Computed values

| crystal | system | theory | remark | binding energy (positive = bound) relative to interstitial H located 6.8 Å into the Ge, with the Fermi level at the Ge valence band maximum [eV] | binding energy Eb vs. H_i located 6.8 Å into the Ge (EF at mid-gap of Ge, positive = bound) [eV] | BE vs. interstitial H at depth 6.8 Å in Ge (EF at Ge CB edge, positive = bound) [eV] |
|---|---|---|---|---|---|---|
| H-terminated Ge dangling bond (Ge2O≡Ge-H) near the Al₂O₃/Ge(001) interface | depth 0.2 Å in the Ge, lower (001) face against Al₂O₃, interface 2 | HSE06 | one site in one model; a lower structure may be missing; not checked against measurements | 1.49 | 2.00 | 1.37 |